copper manganese arsenide (space group No. 38) was studied in r²SCAN, where its energy of formation equals -0.10 eV/atom. potassium vanadium trifluoride (space group No. 194) was studied in GGA-PBE, where its energy of formation equals -2.59 eV/atom. IrNaSe2 (space group No. 164) was studied in r2SCAN+rVV10, where its energy of formation equals -0.73 eV/atom. BaSn3 (space group I4/mmm) was studied in r²SCAN, where its energy of formation equals -0.48 eV/atom. When BaSn3 (P63/mmc) is measured, the formation enthalpy is -194.6 kJ/mol, or -0.5042 eV/atom. Within r2SCAN+rVV10, FeMnCsP2 (space group No. 67) is found to have an energy of formation of -0.62 eV/atom. Within r2SCAN+rVV10, Tl2GeTeO6 (space group No. 146) is found to have an energy of formation of -1.34 eV/atom. Within r2SCAN+U, FeKPO4 (space group No. 2) is found to have an energy of formation of -2.31 eV/atom. Within r2SCAN+U, Mn3Ni2O6 (space group No. 5) is found to have an energy of formation of -1.70 eV/atom. Rh3NaO4 (space group No. 223) was studied in GGA-PBE, where its energy of formation equals -0.82 eV/atom. Fe3Mn4Ta (space group No. 164) was studied in r²SCAN, where its energy of formation equals 0.06 eV/atom. La2ZnGe (space group Amm2) was studied in r²SCAN, where its energy of formation equals -0.68 eV/atom. IrCaNaH6 (space group No. 216) was studied in r²SCAN, where its energy of formation equals -0.65 eV/atom.